According to GGA-PBEsol, Rb3Ag2AuCl6 in C2/m has a bulk modulus of 10 GPa.

According to GGA-PBEsol, LiTiRhPb in F-43m has a bulk modulus of 129 GPa.

At the r²SCAN level, BaPbTe2 in R-3m shows a bulk modulus of 36 GPa.

At the GGA-PBEsol level, Cs2SrZn2S4 in C2/m shows a bulk modulus of 28 GPa.

At the PET-MAD-S 1.6 (machine-learned potential) level, TiNb3C2N2 in I4/mmm shows a bulk modulus of 261 GPa.

At the GGA-PBEsol level, La2Sn3SiSb2 in Fmmm shows a bulk modulus of 66 GPa.

According to GGA-PBEsol, RuRh2Ga3 in P4/mmm has a bulk modulus of 218 GPa.

According to GGA-PBEsol, RuGa2Al6 in P-62m has a bulk modulus of 98 GPa.

According to PET-OMat-S (machine-learned potential), Ca3GeS4 in Pmm2 has a bulk modulus of 53 GPa.

According to GGA-PBEsol, MgGa2PbN4 in I-42m has a bulk modulus of 143 GPa.

At the HSE12s level, IrGe2 in Pnnm shows a bulk modulus of 162 GPa.

At the rev-vdW-DF2 level, HfMoSe3Te in P3m1 shows a bulk modulus of 42 GPa.